| Formula | Symmetry | Case | Functional | Remark | Surface energy γ [J m-2] |
|---|---|---|---|---|---|
| monoclinic Pr3Si2S8Br | C2/c | (101) surface | r²SCAN | - | 0.4 |
| tetragonal AgCuHgGeTe4 | I-4 | (110) surface | r²SCAN | - | 0.3 |
| monoclinic V2Mo2O11 | P21/m | (001) surface | r2SCAN+U | - | 0.3 |
| pyrochlore Mn2In2O7 | - | (111) surface | r²SCAN | may be polar | 1.5 |
| cubic Zr2Ir6B | Fm-3m | (331) surface | r²SCAN | - | 2.9 |
| tetragonal Ba2MoO4 | I4/mmm | (001) surface | r²SCAN | - | 0.5 |
| hexagonal Ba3SrTa2O9 | P63/mmc | (10-12) surface | r²SCAN | - | 1.0 |
| orthorhombic GdTh5 | Cmmm | (001) surface | r²SCAN | - | 1.1 |
| hexagonal ScAgIn | P-62m | (20-21) surface | r²SCAN | perhaps lowered by a distortion | 1.1 |
| cubic Sc6Pd7Al16 | Fm-3m | (100) surface | r2SCAN+rVV10 | - | 1.8 |
| tetragonal Fe5Ga2Si | I4/mmm | (112) surface | r²SCAN | - | 1.7 |
| triclinic Zr5Sn5O14 | P1 | (011) surface | r2SCAN+U+rVV10 | may be polar | 1.0 |
| orthorhombic Sc2PtSi | Amm2 | (001) surface | r²SCAN | - | 1.2 |
| tetragonal ordered AlSb0.5P0.5 | I-42d | (112) surface | r2SCAN+rVV10 | - | 1.1 |
| orthorhombic La3Pd4Sb4 | Immm | (107) surface | r²SCAN | - | 0.8 |
| Zr2Zn3Al | R-3m | (21-31) surface | r²SCAN | - | 1.9 |